Calculations on the aqueous [VO(C4H4O6)(H2O)3] complex (distorted octahedral, doublet, ligand bound by 1 alcohol O and 1 carboxyl O, protonated at alcohol O and carboxyl O; ligand, in any protonation state: L-tartrate) with ωB97M-V/SMD//B3LYP-D4 with no outer waters yield a Wiberg bond order from V to the ligand's alcohol O of 0.58, a Wiberg bond order from V to the ligand's carboxyl O of 0.46, a Wiberg bond order from V to oxo of 2.01, a lowest Wiberg bond order from V to water of 0.15 and a highest Wiberg bond order from V to water of 0.28.